{"formula": "trigonal intermetallic Co2Ga3", "sg": "P-3m1", "xc": "r2SCAN", "remark": "the magnetic order is undecided", "maximum on-site magnetic moment [Bohr magnetons]": 0.71, "saturation magnetisation μ_0M_s [T]": 0.23, "spin polarization ratio at the Fermi energy (absolute value) [%]": 43, "FM stabilisation energy against the most favourable competing order [meV per magnetic atom]": 1}
{"formula": "triclinic lithium niobium molybdenum selenide (Li3NbMo2Se4)", "sg": "P-1", "xc": "r²SCANh", "calculated direct gap Eg^dir [eV]": 1.83, "calculated band gap in the presence of spin-orbit coupling [eV]": 1.80, "ρ [g/cm³]": 5.65, "formation energy ΔEcp relative to the most competing phases [meV/atom]": 88}
{"formula": "monoclinic hafnium niobium tin carbide (Hf5Nb13Sn8C12)", "sg": "P2/m", "xc": "r2SCAN", "heat of formation [eV atom⁻¹]": -0.60}
{"formula": "orthorhombic LiMg2Te2I", "sg": "Cmc21", "case": "(1 9 0) surface plane", "xc": "r²SCAN+rVV10", "E_surf [J m-2]": 0.36}
{"formula": "orthorhombic calcium titanium oxide (CaTi2O5)", "sg": "Cmcm", "xc": "r2SCAN", "heat of formation [eV atom⁻¹]": -3.35}
{"formula": "monoclinic K7La5H2O10", "sg": "C2/m", "xc": "HSEsol", "calculated bandgap energy [eV]": 3.93}
{"formula": "MnP-type rhodium monoarsenide", "xc": "r2SCAN", "bulk modulus B [GPa]": 172}
{"formula": "hexagonal Rb2Si4O9", "sg": "P63/m", "xc": "HSE06", "calculated direct gap Eg^dir [eV]": 7.03}